DFT results

We ran DFT (PBEsol) on a (101̄0)-oriented surface of ZnPbF₆ [R3̄] (d_slab = 7.6 Å) and found that its ionization potential (IP) is 8.51 eV.
We ran HSE03 on a (0 0 1)-oriented surface of Pb₂SSe [P4/nmm] (d_slab = 12.3 Å) and found that its ionization potential (IP) is 4.63 eV.
When the (010) surface of ZnBi2F8 [C2/m] (11.0 Å film) is calculated with hybrid DFT (HSE06), the ionization potential (IP) is 8.50 eV.
When a sheet of GeSSe [Pmm2] (1 layer) is calculated with r2SCAN+D3(BJ) (remark: doubtful), the ionization potential (IP) is 4.76 eV.
We ran vdW-DF3-opt2 on the (100) surface of Zn6S5Te [C2] (17.4 Å film) and found that its ionization potential (IP) is 5.83 eV.
We ran HISS on the (010) surface of AgSn2As3 [Cc] (12.8 Å film) and found that its ionization potential (IP) is 4.86 eV.
When a (0 0 1)-oriented surface of CaMgGe [P4/nmm] (d_slab = 14.6 Å) is calculated with DFT (PBEsol), the ionization potential (IP) is 2.15 eV.
When a 2D sheet of SnGeS₂Se₂ [P2₁/m] (3-layer) is calculated with EV93 (remark: doubtful), the ionization potential (IP) is 5.92 eV.
We ran r2SCAN+D4 on the (100) surface of Rb3AuI2 [I4/mmm] (10.2 Å film) and found that its ionization potential (IP) is 5.01 eV.
When a 2D sheet of Bi₂S₂Te [R3̄m] (2-layer) is calculated with HSE06+D3, the ionization potential (IP) is 6.62 eV.
We ran DFT-LDA on a (112̄0)-oriented surface of BaGaGeH [P3m1] (d_slab = 4.3 Å) and found that its ionization potential (IP) is 3.51 eV.
We ran DFT-LDA on a (0 1 0)-oriented surface of CaAl₂O₄ [P2₁/m] (d_slab = 7.5 Å) and found that its ionization potential (IP) is 5.72 eV.
We ran hybrid DFT (HSE06) on a (1 0 0)-oriented surface of In₄AlP₃Sb₂ [I4̄m2] (d_slab = 8.6 Å) and found that its ionization potential (IP) is 5.08 eV.
We ran hybrid DFT (HSE06) on a (1 0 0)-oriented surface of Pb₂CdSeTe₂ [Imm2] (d_slab = 8.7 Å) and found that its ionization potential (IP) is 4.96 eV.
When a sheet of Na2PdCl6 [R-3] (1 layer) is calculated with HSE06+D3, the ionization potential (IP) is 8.86 eV.
When the (10-10) surface of SnHgS2 [P-3m1] (12.6 Å film) is calculated with hybrid DFT (HSE06), the ionization potential (IP) is 5.50 eV.
We ran DFT (r2SCAN) on the point defect V_S (q = 0) in a sheet of InGa₃Se₃S (48-atom simulation cell) (remark: doubtful) and found that its ionization potential (IP) is 5.70 eV.
When a (101̄0)-oriented surface of Ga₃As₂Sb [P31m] (d_slab = 12.3 Å) is calculated with DFT (PBEsol), the ionization potential (IP) is 4.79 eV.
When a 2D sheet of SnPt₂O₆ is calculated with GAM, the ionization potential (IP) is 7.04 eV.
When a (1 0 0)-oriented surface of BaCaCdPAs [Cmc2₁] (d_slab = 8.7 Å) is calculated with SCAN, the ionization potential (IP) is 3.81 eV.
When a (0 1 0)-oriented surface of Pb₄Cd₂S₃Se₃ [C2/m] (d_slab = 6.2 Å) is calculated with HISS+SOC (remark: doubtful: the k-points may have missed a band edge, or a crossing of bands), the ionization potential (IP) is 4.95 eV.
When a (0 1 0)-oriented surface of Ga₄BNP₄ [Cm] (d_slab = 3.6 Å) is calculated with HSE03, the ionization potential (IP) is 5.92 eV.
We ran N12-SX on a (0 0 1)-oriented surface of SrLa₂SnO₆ [P2₁/c] (d_slab = 6.0 Å) and found that its ionization potential (IP) is 6.07 eV.
We ran DFT (r2SCAN) on a (1 0 0)-oriented surface of In₄GaP₄As [Imm2] (d_slab = 8.2 Å) and found that its ionization potential (IP) is 5.29 eV.